* ScNbSi2O8 (space group No. 119): hybrid DFT (HSE06) theoretical Eg (direct) 4.69 eV, theoretical band gap with SOC 4.49 eV
* cesium iridium hydride (Cs3IrH6) (space group No. 225): hybrid DFT (HSE06) theoretical Eg (direct) 4.17 eV, theoretical band gap with SOC 3.78 eV, theoretical spin-orbit-corrected direct band-gap energy 3.78 eV
* BeVSi2O6 (space group No. 15): hybrid DFT (HSE06) theoretical Eg (direct) 4.04 eV
* barium chromium hafnium oxide (Ba3CrHf2O9) (space group No. 12): hybrid DFT (HSE06) theoretical Eg (direct) 2.16 eV, theoretical band gap with SOC 2.12 eV
* CoS2O6F2 (space group No. 147): hybrid DFT (HSE06) theoretical Eg (direct) 5.03 eV
* K2RuBr2F4 (space group No. 12): hybrid DFT (HSE06) theoretical Eg (direct) 1.95 eV
* sodium aluminum hydride (NaAlH2) (space group No. 6): hybrid DFT (HSE06) theoretical Eg (direct) 1.85 eV, theoretical band gap with SOC 1.25 eV
* KMnPO4·H2O (space group Pmn21): hybrid DFT (HSE06) theoretical Eg (direct) 5.13 eV
* actinium iron nitride (AcFeN2) (space group No. 152): hybrid DFT (HSE06) theoretical Eg (direct) 2.58 eV, theoretical band gap with SOC 2.34 eV
* bodieite (Bi2(SO4)(TeO3)2): GW (G₀W₀@r²SCAN) theoretical Eg (direct) 5.64 eV, spectral weight of the quasiparticle peak at the VBM 0.77, Z_CBM 0.82, theoretical band gap with SOC 5.17 eV, theoretical spin-orbit-corrected direct band-gap energy 5.20 eV
* cesium potassium neptunium fluoride (Cs2KNpF6) (space group No. 166): hybrid DFT (HSE06) theoretical Eg (direct) 2.52 eV
* calcium cadmium uranium fluoride (CaCdUF8) (space group No. 119): hybrid DFT (HSE06) theoretical Eg (direct) 3.47 eV
* cesium gold protactinium sulfide (CsAuPaS3) (space group No. 63): hybrid DFT (HSE06) theoretical Eg (direct) 2.33 eV
* cesium sodium cerium chloride (CsNaCeCl6) (space group No. 163): hybrid DFT (HSE06) theoretical Eg (direct) 3.34 eV, theoretical band gap with SOC 3.25 eV
* potassium yttrium protactinium selenide (K2Y2PaSe6) (space group No. 12): r²SCAN+rVV10 theoretical Eg (direct) 0.80 eV, theoretical band gap with SOC 0.63 eV
* V(BF4)2 (space group No. 12): hybrid DFT (HSE06) theoretical Eg (direct) 5.14 eV
* rubidium magnesium cadmium fluoride (Rb2Mg3CdF12) (space group No. 166): hybrid DFT (HSE06) theoretical Eg (direct) 0.75 eV
* NaSrRhH6 (space group F-43m): DFT (r2SCAN) theoretical Eg (direct) 3.50 eV
* C26H31NO3 (space group No. 1): r²SCAN+rVV10 theoretical Eg (direct) 4.30 eV
* sodium chromium tin selenide (Na2Cr2SnSe6) (space group No. 12): DFT (r2SCAN) theoretical Eg (direct) 1.49 eV, theoretical band gap with SOC 1.18 eV
* Cs2SeBr6 (space group No. 225): hybrid DFT (HSE06) theoretical Eg (direct) 2.76 eV, theoretical band gap with SOC 2.41 eV, theoretical spin-orbit-corrected direct band-gap energy 2.63 eV
* cobalt manganese vanadium oxide (Co3Mn3V2O16) (space group No. 1): r²SCAN+U theoretical Eg (direct) 1.41 eV
* C16H13ClO2S (space group P-1): r²SCAN+rVV10 theoretical Eg (direct) 2.83 eV
* Ba2InF8 (space group C2/m): DFT (r2SCAN) theoretical Eg (direct) 0.28 eV
* strontium scandium fluoride (SrScF5) (space group No. 71): hybrid DFT (HSE06) theoretical Eg (direct) 9.01 eV, theoretical band gap with SOC 9.00 eV
* Sc2InIO8 (space group No. 65): hybrid DFT (HSE06) theoretical Eg (direct) 3.44 eV, theoretical band gap with SOC 3.45 eV, theoretical spin-orbit-corrected direct band-gap energy 3.45 eV
* barium rhodium tantalum oxide (BaRhTaO6) (space group No. 149): DFT (r2SCAN) theoretical Eg (direct) 0.22 eV, theoretical band gap with SOC 0.21 eV
* magnesium chromium oxide (MgCrO3) (space group No. 2): hybrid DFT (HSE06) theoretical Eg (direct) 2.34 eV
* lead titanium oxide (PbTi2O6) (space group No. 12): hybrid DFT (HSE06) theoretical Eg (direct) 2.53 eV, theoretical band gap with SOC 2.24 eV, theoretical spin-orbit-corrected direct band-gap energy 2.54 eV
* C12H12Br2N8 (space group No. 15): hybrid DFT (HSE06) theoretical Eg (direct) 4.17 eV, theoretical band gap with SOC 4.17 eV
* DyErSe2Br2 (space group No. 25): hybrid DFT (HSE06) (remark: 4f levels left out) theoretical Eg (direct) 3.16 eV
* C2H12Fe2N2O10P2 (space group P21/c): r²SCAN+U+rVV10 theoretical Eg (direct) 2.77 eV